Simulation summary

| Compound | Space group | Theory | Result |
|---|---|---|---|
| scheelite-type barium tungstate | - | DD-RSH-CAM | bandgap calculated with the DD-RSH-CAM functional 8.20 eV |
| Cs<sub>2</sub>I<sub>6</sub>Pd | I4/mmm, No. 139 | HSEsol | total magnetic moment per atom 0.00 μ_B/atom |
| Cu<sub>2</sub>GeSTe<sub>3</sub>Zn | Cm, No. 8 | r2SCAN+rVV10 | elongation of the Wulff shape 1.04; equilibrium crystal shape (ECS) flatness 1.06; relative area of the most exposed facet family in the Wulff construction 18 %; ⟨γ⟩_Wulff 0.527 J/m²; energy of formation for a particle 5 nanometres in size -0.166 eV atom⁻¹; sphericity of the Wulff shape 0.96 |
| Tb<sub>5</sub>TlZn<sub>4</sub> | P4/mmm, No. 123 | r2SCAN | ΔH<sub>f</sub> -0.41 eV atom⁻¹ |